{"formula": "InIr2Fe4Si", "sg": "P-4m2", "xc": "r2SCAN meta-GGA", "principal EFG component Vzz at the Si site [×10²¹ V/m²]": -0.11}
{"formula": "AlMn2", "sg": "I4/mmm", "xc": "r2SCAN+SOC", "mL(Mn) with spins along the c direction [μ_B]": 0.016, "orbital magnetic moment of manganese with spins along the a axis [μ_B]": 0.011}
{"formula": "MgVRhIr", "sg": "P4mm", "case": "193Ir Mössbauer spectrum", "xc": "r2SCAN meta-GGA", "Ir Mössbauer ΔEQ [mm/s]": 2.32, "principal EFG component Vzz at the Ir site [×10²¹ V/m²]": 15.0, "ηQ(Ir)": 0.00}
{"formula": "AgBa2Si", "sg": "R3m", "xc": "r2SCAN+rVV10", "magnetic moment per atom [μB/atom]": 0.0}
{"formula": "GaIr3La2", "sg": "R-3m", "case": "Mössbauer signal from 193Ir nuclei", "xc": "r2SCAN meta-GGA", "Ir Mössbauer ΔEQ [mm/s]": 4.42, "principal EFG component Vzz at the Ir site [×10²¹ V/m²]": 26.8, "ηQ(Ir)": 0.66}
{"formula": "Pd7MnP2", "sg": "I4/mmm", "xc": "r2SCAN+SOC", "mL(Mn) with spins along the c direction [μ_B]": 0.013, "orbital magnetic moment of manganese with spins along the a axis [μ_B]": 0.013}
{"formula": "AlFeTeO6", "sg": "P-31c", "xc": "r2SCAN+SOC", "mL(Fe) with spins along the c direction [μ_B]": 0.014, "m_orb(Fe) for M ∥ [1 −1 0] [μ_B]": 0.017}
{"formula": "AgHf2", "sg": "I4/mmm", "case": "neutral Hf vacancy, Hf-rich", "xc": "r2SCAN meta-GGA", "remark": "ends as Ag on Hf's site beside a vacancy of Ag", "ΔEf [eV]": 2.9}
{"formula": "NiFeSi", "sg": "Pnma", "xc": "r2SCAN+SOC", "magnetic anisotropy constant K [MJ/m³]": 0.29, "magnetocrystalline anisotropy (MCA) [meV per magnetic atom]": 0.061}
{"formula": "BaF (barium monofluoride)", "sg": "I-43m", "xc": "r2SCAN meta-GGA", "nearest-neighbour bond length d(Ba–F) [Å]": 2.61}
{"formula": "La3Ba4F17", "sg": "P1", "case": "O atom occupying a F lattice site, site 1a at 0.06 0.29 0.96, in the growth that favours it most", "xc": "r2SCAN with HSE06 band edges", "formation energy (EF = Eg/2) [eV]": 0.65}
{"formula": "In3Pt2Gd3", "sg": "P-62m", "xc": "r2SCAN meta-GGA", "principal EFG component Vzz at the Pt site [×10²¹ V/m²]": 31.1, "ηQ(Pt)": 0.01}
{"formula": "Ruddlesden-Popper ZrBa2O4", "case": "Ba self-interstitial, in the growth that favours it most", "xc": "r2SCAN with HSE06 band edges", "remark": "further charges may be stable", "formation energy (EF = Eg/2) [eV]": 1.18}
{"formula": "Cs3Au2Br", "sg": "P4/mmm", "xc": "r2SCAN meta-GGA", "principal EFG component Vzz at the Au site [×10²¹ V/m²]": 0.189, "ηQ(Au)": 0.00, "Au quadrupolar coupling constant CQ (absolute value) [MHz]": 2.50, "highest nuclear quadrupole resonance frequency of gold [MHz]": 1.25}
{"formula": "silver(III) oxide (110)/lead sulfide (111) heterointerface", "xc": "r2SCAN+rVV10 with HSE06 band edges", "remark": "this method missed its lab check", "valence-band edge of Ag2O3 above that of PbS [eV]": -1.56, "conduction-band edge of Ag2O3 above that of PbS [eV]": -0.19}
{"formula": "Sn2PtPd2Rh", "sg": "Pmc2_1", "xc": "r2SCAN meta-GGA", "principal EFG component Vzz at the Pt site [×10²¹ V/m²]": 9.82, "ηQ(Pt)": 0.59}